* rhombohedral Ta₃In₂Se₆ [R32]: PBEsol lowest zone-center optical phonon frequency (negative if imaginary) 30.10 cm-1
* tetragonal Li₂CdSiS₄ [I4̄]: PBEsol lowest zone-center optical phonon frequency (negative if imaginary) 83.71 cm-1
* monoclinic PtCu₂Al [C2/m]: PBEsol lowest zone-center optical phonon frequency (negative if imaginary) 65.74 cm-1
* orthorhombic La₃Pt₂NiZnSn₂ [Amm2]: MACE-MPA-0 (machine-learned potential) lowest zone-center optical phonon frequency (negative if imaginary) 57.36 cm-1